First-principles data

Crystal, Symmetry, Case, Functional, Result
Ra2NdBiO6, R-3m, -, r2SCAN, formation energy -2.4 eV/atom
bismuth indate, Pnma, -, HSE06, calculated band gap 3.7 eV
BaYCu2Ge2, P-3m1, element: H, r2SCAN, mean binding energy of the H that fills it 0.06 eV
CsMn4Cl9, I41/a, -, r2SCAN+U+rVV10, magnetic moment 0.0 μB/atom
C14 HfFe2, P63/mmc, -, PBE, formation energy -0.3 eV/atom
Be2H2S3O12, C2, -, PBE, volume 12 Å³/atom
MgAu2F8, P-1, -, HSE06, calculated least direct gap 3.40 eV
Li3BaCuSe3, Pmma, -, HSE06, calculated band gap 1.9 eV